Calculated properties

RbTlHg2F8 (P2/m) was studied in r²SCAN shifted to the HSE06 gap, where its threshold energy for direct absorption of 1 per micrometer equals 4.17 eV, its calculated offset of the absorption onset above the band gap equals 0.61 eV, its threshold energy for direct absorption of 10 per micrometer equals 5.13 eV, its direct optical absorption coefficient α at λ = 589 nm equals 0.00 per μm and its maximum theoretical PV efficiency for a 0.5-micrometer-thick absorber (direct absorption only) equals 0.0 %.
Within DFT (r2SCAN), Rb(HF)(H2PO4) (Pna21) is found to have an energy separation ΔE to the next valence band of 0.00 eV.
Within DFT (r2SCAN), YPd4Au (F-43m) is found to have an average Bader charge of Y of 1.86 e, an average Bader charge of Pd of -0.34 e and an average Bader charge of Au of -0.50 e.
Within DFT (r2SCAN), CsK2Yb(PO4)2 (P-3m1) is found to have a magnetic polarization J of 0.054 T.
Mn4(P4O13)(PO4)(P2O7) (P-1) was studied in r²SCAN+U, where its rigidity modulus equals 40.9 GPa, its Young's modulus equals 103 GPa, its Poisson ratio equals 0.26, its calculated density equals 3.14 g/cm^3, its bulk modulus of elasticity equals 71.0 GPa and its universal anisotropy factor A_U equals 0.85.
Within DFT (r2SCAN), LiLaW2O8 (lithium lanthanum tungstate) (P-1) is found to have a hole effective mass m_h* at 12° to the [1−10] axis of 4.1 m₀, a hole effective mass m_h* at 11° to the [110] axis of 7.9 m₀ and an effective mass of holes at 5° to the ab-plane normal of 17 m₀.
Within DFT (r2SCAN), Pd4Au3In4 (Immm) is found to have an In 5p orbital occupancy per atom of 2.1 and an In 5p-band center vs. E_F (occupied states) of -3.80 eV.
Ta4Nb4Ru (I4/mmm) was studied in DFT (r2SCAN), where its tantalum 5d density of states at the Fermi energy per eV per tantalum atom equals 0.77, its niobium 4d density of states at the Fermi energy per eV per niobium atom equals 1.08 and its ruthenium 4d density of states at the Fermi energy per eV per ruthenium atom equals 0.38.
Within r²SCAN+rVV10, BiUS4 (P2/m) is found to have an energy above hull (E_hull) of 58 meV atom⁻¹, a cohesive energy (E_coh) of 4.53 eV/atom, a calculated density of 5.91 g/cm^3 and an energy of formation including the spin-orbit interaction of -1.007 eV/atom.
Within hybrid DFT (HSE06), LaEu2TaO6 (C2/m) is found to have a calculated E_g (direct) of 2.01 eV.
Li3ScBr4Cl2 (C2) was studied in DFT (r2SCAN), where its NN Li–Cl separation equals 2.51 Å, its NN Sc–Cl separation equals 2.51 Å and its NN Sc–Br separation equals 2.63 Å.
Within r²SCAN+U, Cr2ZrTaO8 (Cmmm) is found to have a rigidity modulus of 109 GPa, a Young's modulus of 282 GPa, a Poisson ratio of 0.29, a calculated density of 6.33 g/cm^3, a bulk modulus of elasticity of 224 GPa and a universal anisotropy factor A_U of 1.8.